Simulation summary

Crystal, Space group, Case, Theory, Remark, Result, experimental value
Hf2Ge3SiN8, "Cm, #8", -, AM05, -, calculated widest gap near the Fermi level 1.139 eV; calculated gap between filled and empty levels 1.139 eV, -
Na2BeSiSe4, "I-4, #82", -, PBEsol, -, mean electron effective mass 0.23 electron masses, -
CsTlCdTiO4, I-4, -, r2SCAN, doubtful: the cell and its end members may not have kept one structure, energy of mixing from Cs2CdTiO4 and Tl2CdTiO4 in the I-4 structure -3.186 meV/atom, -
pyrite iridium(IV) oxide, -, -, vdW-DF3-opt1, -, density of states within about 0.4 eV of the Fermi level 0.617 states/eV per atom, -
lithium copper titanium sulfide Li2Cu2TiS4, "I-42m, #121", -, r2SCAN, -, lattice constant a 5.502 Å; lattice constant c 11.27 Å, -
Sc3HfPd4 intermetallic, "R-3m, #166", -, r2SCAN, -, formation energy -0.9 eV per atom, -
Ag7Cu2, C2/m, "neutral Ag vacancy (site 2 of 4), 36-atom cell", r2SCAN, -, mean outward shift of the defect site's first shell of neighbours -0.032 Å; largest shift of a host atom 0.057 Å, -
stannite ZnCu2SiTe4, -, "point defect S_Te, on 1 of 16 sublattice sites", HSE06, -, calculated widest gap near the Fermi level 1.118 eV; calculated gap between filled and empty levels 1.118 eV, "undoped ZnCu2SiTe4 (stannite, I-42m): band gap 1.47 eV (300 K, direct)"
AgAl intermetallic, "P63/m, #176", "(0001) face, t_film = 9.4 Å", PET-OMAD-S (machine-learned potential), -, surface energy 0.8 J/m², -
MgB4 (magnesium tetraboride), "Pnma, #62", "point defect Ta_Mg, on 1 of 8 sublattice sites", LDA, "doubtful: the moment doesn't fit the electron count, so bands are partly filled on this k-mesh", net spin moment of the cell 0.555 μB; largest spin moment on one atom 0.221 μB, -
LiRbH2BrCl3, "P1, #1", -, PBEsol, -, transverse speed of sound in a polycrystal 1.538 km/s; elastic Debye temperature 178.8 K, -
Mo6MnFeAl4C4, Cm, -, BEEF-vdW, doubtful: it includes the strain energy of another functional's geometry, energy of mixing from Mo3MnAl2C2 and Mo3FeAl2C2 in the P3m1 structure 0.436 meV/atom, -